DFT-r2SCAN gives InP (F-43m) (in tension along [110], other stresses relaxed) a length of the most stretched In–P bond at 12.5% tensile strain of 2.667 Å, a length of the most stretched In–P bond at 15% tensile strain of 2.694 Å, a length of the most stretched In–P bond at 17.5% tensile strain of 2.721 Å, a length of the most stretched In–P bond at 20% tensile strain of 2.748 Å, a length of the most stretched In–P bond at 22.5% tensile strain of 2.775 Å and a length of the most stretched In–P bond at 24.1% tensile strain of 2.789 Å. LAK with a full core hole on r2SCAN geometries predicts that an O atom (neighbours Zn at 1.94 Å (which has 4 O), Zn at 2.06 Å (4 O), Zn at 2.16 Å (5 O), Zn at 2.19 Å (5 O), In at 2.36 Å (6 O)) in amorphous indium zinc oxide with an atomic In:Zn ratio of 1:1 (defect-free, melt-quenched sample 3, broadened by 1 eV, energy scale aligned to the experimental peak of ZnO) (remark: such values missed their lab check; a learned potential made the glass) has an O K-edge onset energy (σ = 0.25 Mb) of 531.71 eV, an E_centroid (O K-edge XAS, 528–548 eV) of 538.34 eV, an energy position of peak 1 of 4 in the O K-edge X-ray absorption near-edge structure of 533.7 eV, an O K-edge absorption peak energy (2nd of 4 peaks) of 539.7 eV, an energy of the 3rd of 4 absorption maxima at the oxygen K edge of 544.6 eV and an O K-edge XANES peak energy (peak 4 of 4) of 546.4 eV. ωB97M-V//PBE0-D3(BJ) predicts that the gas-phase reaction As(NEt2)3 → As(NEt2)2 + NEt2 (remark: not checked against measurements) has a ΔH_diss(298 K) of the bond of 230.5 kJ/mol, a reaction Gibbs free energy at 298 K and 1 bar of 164 kJ/mol, a reaction Gibbs free energy at 500 K and 1 bar of 119 kJ/mol and a reaction Gibbs free energy at 700 K and 1 bar of 75 kJ/mol. r2SCAN-D4//ωB97X-D3(BJ) gives the dissociative attachment of a free electron to RhO3 (gas phase, products RhO2⁻ and O) (remark: not checked against measurements; the double hybrid and the other functionals disagree) a thermochemical onset at 0 K of 1.20 eV. PBE0-D3(BJ)/SMD//B3LYP-D4 gives the aqueous Si(OH)3-SnH3 + HF reaction (Si–Sn cleavage, SiGeSn cluster model) (3 additional explicit water molecules, 1 M etchant, associative mechanism) (remark: this method missed its lab check) a Gibbs free energy of the reactant complex relative to the separated reactants at 25 °C of 15.4 kJ/mol, a Gibbs free energy of the first transition state (Si-F bond formation and H transfer) relative to the separated reactants at 25 °C of 55.1 kJ/mol, a G_rel of the 1st intermediate (adduct, T = 25 °C, referenced to separated reactants) of 36.1 kJ/mol, a Gibbs energy at 25 °C of the second transition state, where the silicon–tin bond breaks, referenced to infinitely separated reactants of 39.6 kJ/mol, a ΔG(IM2) relative to isolated reactants (bond cleaved, new group on central atom, T = 25 °C) of 1.3 kJ/mol and a G_rel of the 3rd TS (H transfer, T = 25 °C, zero at separated reactants) of 7.6 kJ/mol. PBE0-D3(BJ) on r2SCAN+rVV10 geometries gives one H2 molecule in non-crystalline Si3N4 (remark: not checked against measurements; a learned potential made the glass; for the intact gas, which may also react with the glass) an insertion energy at the most favorable site (from the gas phase, negative when bound, median across 5 cells) of -0.04 eV. PBEsol + non-self-consistent spin-orbit coupling on rescaled r2SCAN geometries predicts that a freestanding (110) thin film (t = 1.09 nm) of Ir (Fm-3m) (slab of 8 atomic layers, ordered Cl adlayer (9.5 atoms/nm²) on the top surface, 300 K, transport along [1-10]) (remark: not checked against measurements; functionals differ widely on its moments; the adsorbed atoms are so close that they probably repel and overlap) has a G_ball/W (ΔE_F = -0.2 eV) of 16.3 G₀/nm, a G_ball/W (ΔE_F = -0.1 eV) of 16.5 G₀/nm, a G_ball/W (ΔE_F = +0.1 eV) of 19.9 G₀/nm and a G_ball/W (ΔE_F = +0.2 eV) of 19.8 G₀/nm. DFT-HSE06 gives free-standing GaTe monolayer with an Ga adatom (remark: such values missed their lab check) a (+1/0) level relative to the valence band maximum of 1.63 eV, a (+1/0) level's depth below the conduction band minimum of 0.54 eV and a charge-state transition energy E(+1/0) on the absolute vacuum scale of -4.09 eV. r2SCAN+rVV10 gives a Pca2_1 HfO2 (010) slab in vacuum (8 cation layers) (P ∥ c, 2 H2O(ads) per face, 26 Å² cell) (remark: not checked against measurements; sensitive to the arrangement of H; the k-mesh can miss a band edge) an electron affinity (EA) based on the bulk conduction band edge, averaged over the top and bottom surfaces of 2.25 eV. rev-vdW-DF2 predicts that dissociation of adsorbed (CH3)3CNH2 into (CH3)3CNH* and H* on Si-terminated t-MoSi2(112) (tetragonal) (remark: not checked against measurements) has a reaction energy relative to isolated adsorbed species, without coadsorbate interactions of -0.36 eV. r2SCAN+rVV10 predicts that the reaction O-[C3H9Si]* + Ir(acac)3 → O-Ir(acac)2* + [C3H9Si]acac (Ir(acac)3 = tris(acetylacetonato)iridium) at a full inhibitor layer of (dimethylamino)trimethylsilane (bound by SiMe3(NMe2) + H* → SiC3H9* + C2H7N; 2.8 per nm²), less one molecule per cell, on a-SiO2 (4.1 OH/nm²) (1.45 nm² supercell) (remark: one patch of a glass that a learned potential made; the slab has a lower form) has a Bader net atomic charge of the reacting Si at the saddle point of 2.98 e and a Bader net atomic charge of the reacting Ir at the saddle point of 1.60 e. DFT-PBEsol predicts that Pt on Mo's site in Mo (Im-3m) (remark: this method missed its lab check) has an elastic dipole P, with P_ij = P δ_ij (positive for expansion of the host) of -0.5 eV. HSE06-D3(BJ)//r2SCAN+rVV10 predicts that the reaction O-H* + Ti(NMe2)4 → O-Ti(NMe2)3* + HNMe2 (first ligand exchange) on amorphous InGaZnO4 with 6.9 OH per nm² (1.16 nm² cell) (remark: not checked against measurements; one patch of a glass that a learned potential made; other bonds change too) has a ΔE_rxn from the separated reactants to the separated products of -2.23 eV, a reaction energy ΔE, separated reactants → adsorbed products (before desorption) of -2.68 eV and an energy of desorption of the gaseous product of 0.45 eV. rev-vdW-DF2//r2SCAN+rVV10 gives the reaction O-H* + Ru(EtCp)2 → O-Ru(EtCp)* + EtCpH (Ru(EtCp)2 = bis(ethylcyclopentadienyl)ruthenium) at a full inhibitor layer of butanal (bound by butanal + H* → C4H9O*; 3.0 per nm²), less one molecule per cell, on hydroxylated m-ZrO2(-111) surface (4.5 bridging OH/nm²) (1.33 nm² supercell) (remark: not checked against measurements; the separated products may be too high) a ΔE_rxn (separated reactants → separated products) of 1.53 eV. transition-state theory on r2SCAN+rVV10 predicts that the reaction Ru(EtCp)(dmpd) → Ru(dmpd)* + EtCp* (Ru(EtCp)(dmpd) = (2,4-dimethylpentadienyl)(ethylcyclopentadienyl)ruthenium) at a full inhibitor layer of trimethoxy(propyl)silane (bound by Si(nPr)(OMe)3 → SiC5H13O2* + CH3O*; 1.7 per nm²) on bare TiN(100) (1.78 nm² cell, gas at 10 Pa) (remark: not checked against measurements; a product has no bond to the surface, and might desorb; a spectator ligand has slipped on or left its metal; from a constrained structure, not a true saddle; its electronic state is in doubt; the product can fall back, so it assumes a further step that takes 1 s; with estimated vibrations) has a log10 of the site-normalized net reaction rate in s⁻¹ at 150 °C, with competing channels neglected of -31.7, a log10 of the site-normalized net reaction rate in s⁻¹ at 250 °C, with competing channels neglected of -26.3 and a log10 of the site-normalized net reaction rate in s⁻¹ at 350 °C, with competing channels neglected of -24.2. r2SCAN+rVV10 predicts that α-PbO2-type TiO2 with 2 Sc and 1 W both substituting for Ti per 8 formula units (lowest-energy config. found, stress σ = 0, s.g. P1) (remark: not checked against measurements; the α-PbO2-type cell's phonons weren't tested) has an average Ti bond length of 1.931 Å, an effective coordination number of Ti of 5.3, an average W bond length of 1.893 Å, an effective coordination number of W of 5.5, an average Sc bond length of 2.102 Å and an effective coordination number of Sc of 5.8. DFT-r2SCAN predicts that zinc blende GaN with Mg on 8.33% of the cation sites and Si on 8.33% of the cation sites (stress-free, one quasi-random Ga40Mg4Si4N48 cell) (remark: not checked against measurements) has an energy difference from the wurtzite phase, E − E_wurtzite of -7.0 meV per formula unit. B2GP-PLYP-D3(BJ)//ωB97X-D3(BJ) gives the gas-phase dissociative ionization e⁻ + ZrCpH2 → ZrH2⁺ + Cp + 2 e⁻ (remark: not checked against measurements) a thermochemical onset at 0 K of 11.82 eV. ωB97M-V//ωB97X-D3(BJ) gives the gas-phase dissociation CF3CF2CHF2⁺ → CHF2CF2⁺ + CF3 (parent molecule: 1,1,1,2,2,3,3-heptafluoropropane) (remark: not checked against measurements) a 0 K dissociation energy of 1.11 eV. HSE06-D3(BJ)//r2SCAN+rVV10 with a CCSD(T) cluster correction predicts that the etch step (*Si)CF3 + HF(g) → *SiF + CHF3(g) (HF breaking the last C-Si back bond; once the site has reacted with 2 F2; C in place of the reacting Si atom) on Si(100)(2×1) with two F atoms per dimer (one on each Si) (1.18 nm² surface cell) (remark: not checked against measurements; may include the relief of strain in an etched pit) has a ΔE (separated reactants → separated products) of -1.57 eV, an energy of the adsorbed products relative to the separated reactants of -1.79 eV and a desorption energy E_des of the volatile product of 0.22 eV. transition-state theory on HSE06-D3(BJ)//r2SCAN+rVV10 gives the reaction O-H* + Ru(EtCp)(NC4H4) → O-Ru(EtCp)* + pyrrole (Ru(EtCp)(NC4H4) = (ethylcyclopentadienyl)(pyrrolyl)ruthenium) on amorphous WO3 with 4.1 × 10¹⁴ OH/cm² (model of W native oxide) (supercell area 1.46 nm², p_gas = 10 Pa) (remark: r2SCAN+rVV10 missed its lab check on sticking probabilities; one patch of a glass that a learned potential made) an Arrhenius activation energy of the reaction from the adsorbed state at 250 °C of 0.54 eV, a log k (base 10, k in s⁻¹) for the surface reaction from the adsorbed state at 250 °C of 8.0, a log10(k_−1/s⁻¹) for the reverse step at 250 °C of 11.8 and a log10 of the reaction probability per impingement at T = 250 °C of 0.0. harmonic transition-state theory on r2SCAN+rVV10//rev-vdW-DF2 gives *CH2CHC(C)O → *CHCHC(C)O + *H over Ru(10-15) (remark: the same calculation in rev-vdW-DF2 missed its lab check on barriers) a log10 of the forward rate coefficient in s⁻¹ at 200 °C of 4.1, a log10 of the forward rate coefficient in s⁻¹ at 300 °C of 5.7, a log10 of the forward rate coefficient in s⁻¹ at 400 °C of 6.8 and a log10(k_rev/s⁻¹) at 300 °C, per site at unit coverages of 4.3. ωB97M-V/SMD//B3LYP-D4 with 12 explicit outer waters plus a DLPNO-CCSD(T) correction found without them gives the aqueous conversion of Hf(OH)4(H2O)2, H2NSO3⁻ and H⁺ into Hf(H2NSO3)(OH)3(H2O)2 plus H2O (ligand, in any protonation state: sulfamate) (remark: not checked against measurements, and ωB97M-V/SMD's mean absolute error on binding constants is 1.8 log units) a log K at 25 °C of 4.6. r2SCAN with HSE06 band edges gives N-site C in Al7BN8 (Cm) (ordered alloy structure, 2a position with a local environment of 1 B and 3 Al, site–neighbour distances averaging 1.83 Å) (remark: this method missed its lab check on levels) a zero-phonon line energy E_ZPL for capture of an electron by the defect with charge 0 of 3.28 eV, a relaxation energy for electron capture in charge state 0 of 0.94 eV, a mean phonon energy E_ph for capture of an electron by the 0 charge state of 75 meV, a S (Huang–Rhys, lower bound) for e⁻ capture at q = 0 of 12.5, a classical NMP barrier (e⁻ capture, initial charge state 0) of 1.47 eV and a free-to-bound emission linewidth at 300 K (electron capture in charge state 0) of 0.66 eV.